crystal; space group; theory; remark; ΔHf [eV/atom]
MgCdZn2Te4 (magnesium cadmium zinc telluride); #115; r²SCAN; -; -0.67
Cd3Mn2Te5; R-3m; PBE; "not the ground state; doubtful: it includes the strain energy of another functional's geometry"; -0.22
SrBaHf2O6 (strontium barium hafnium oxide); #123; PBE; doubtful: it includes the strain energy of another functional's geometry; -3.31
Zn2HgTe3 (zinc mercury telluride); #119; PBEsol; -; -0.30
WMoS2Se2; #156; rev-vdW-DF2; -; -0.80
PbSiO4; Cmmm; PBEsol; -; -1.63
Ru-Ir compound Ru2Ir; #164; vdW-DF-cx; doubtful: it includes the strain energy of another functional's geometry; 0.03
LiCuHgI4 (lithium copper mercury iodide); #16; PBE; -; -0.66